First-principles data

Formula & Symmetry & System & Functional & Remark & Result & experiment \\
\hline
TiAg$_{3}$ intermetallic & P6$_{3}$/mmc & - & LAK & - & magnetic moment per atom 0.4 Bohr magnetons per atom & - \\
zirconium nickel oxide (Zr$_{3}$NiO) & Cmcm & +2% biaxial strain in the (001) plane & HSE06 & - & DOS within ~0.2 eV of E$_{F}$ 0.480 states/eV per atom; total energy per atom referenced to zero strain 12.46 meV atom⁻¹; average of the two in-plane principal stresses (tension taken as positive) 6.106 GPa & - \\
TiPtAl$_{2}$ intermetallic & P4/mmm & - & PBEsol & - & computed E$_{gap}$ 0.0 eV & - \\
Zr6Ti4AgPd & I4/mmm & - & WC & - & DOS within ~0.4 eV of E$_{F}$ 1.169 states/eV per atom & - \\
tetragonal yttrium dicarbide & - & +2% biaxial strain in the (001) plane, other dimensions held & HISS & - & lowest optical phonon frequency at Γ (imaginary shown as negative) 304.0 cm⁻¹ & - \\
monoclinic sodium azide & - & - & PET-OMAD-S+D3(BJ) (machine-learned potential) & - & ΔE (vs. R$\bar{3}$m phase) -0.70 meV atom⁻¹ & - \\
CaAs$_{2}$O$_{6}$ & P$\bar{3}$1m & - & G0W0+BSE & - & binding energy of the lowest zero-momentum exciton 1.054 eV; spectral position of the lowest-energy bright exciton 5.707 eV; index of refraction at 589 nm (excitons included) 1.831 & refractive index = 1.635 (at 589 nm, greatest principal value) \\
Al$_{2}$Cs$_{2}$As$_{2}$S & C2/m & - & PBEsol & without LO-TO splitting & highest-frequency Γ mode without LO–TO splitting 402 cm⁻¹ & - \\